Computed values

Hf2RuCu [Fm-3m], +1.6% uniaxial strain along [110], other dimensions held by HSE06 (remark: without LO-TO splitting) -> highest zone-center phonon 160 cm-1
In₃AlSb₂As₂ [R3m, no. 160] by PBEsol (remark: without LO-TO splitting) -> highest zone-center phonon 335 cm-1